First-principles data

In2Ga3P4As [Imm2], +0.8% biaxial strain in the (010) plane; GGA-PBE; a-axis length: 4.081 angstrom; b-axis lattice constant: 4.032 angstrom; length of lattice vector c: 29.00 angstrom; volumetric mass density: 4.438 g/cm^3; average nearest-neighbour interatomic distance: 2.471 angstrom; distance from indium to the closest atom in its first coordination shell: 2.554 angstrom
SnZnO2 [P3m1]; vdW-DF-C09; ΔHf: -1.27 eV atom⁻¹
AuMgNa4 [No. 97], +1.5% isotropic strain within the (110) plane; GGA-PBEsol; a-axis length: 7.850 angstrom; length of lattice vector c: 5.477 angstrom; volumetric mass density: 3.083 g/cm^3; average nearest-neighbour interatomic distance: 3.074 angstrom; distance from magnesium to the closest atom in its first coordination shell: 2.738 angstrom; longest Mg bond length in the first coordination shell: 2.738 angstrom
ordered Si0.5Ge0.5 [No. 6]; rev-vdW-DF2; calculated energy band gap: 0.34 eV; vs measured: Si0.5Ge0.5 (alloy, amorphous): optical gap 1.45 eV (film, hydrogenated a-Si,Ge:H, about 50 at.% Ge, glow discharge, Tauc plot)
Sb16Te3 [R-3m], +3% biaxial strain in the (0001) plane; PBE+D3(BJ); volume per atom: 31.0 A^3/atom
C2TaTi [No. 166]; r2SCAN meta-GGA; DOS within ~0.2 eV of EF: 0.284 states/eV per atom; average electron speed at the Fermi level: 7.066 10⁵ m/s
SrAu2ZrSe4 [Imm2]; PET-OMAD-S (machine-learned potential); lowest optical-branch frequency at the BZ center (negative for an imaginary mode): -100.7 cm-1
Ba2TiSnO6 [Fm-3m], +1.5% biaxial strain in the (110) plane; PET-OMAD-S (machine-learned potential); volume per atom: 13.6 A^3/atom
InP, +1% isotropic strain within the (001) plane; DFT-LDA; lowest optical-branch frequency at the BZ center (negative for an imaginary mode): 301.8 cm-1
GeLaRu3Si [No. 194]; GGA-PBEsol; volumetric mass density: 8.979 g/cm^3; average nearest-neighbour interatomic distance: 2.584 angstrom; a-axis length: 5.604 angstrom; length of lattice vector c: 7.382 angstrom
FeLaO3 [No. 156], same cell size and shape as LaScO3; GGA-PBEsol (remark: doubtful); CBM effective mass: 2.62 m0
As2SeTe2 [No. 12]; PBE+D3 (remark: doubtful: it includes the strain energy of another functional's geometry); ΔHf: -0.06 eV atom⁻¹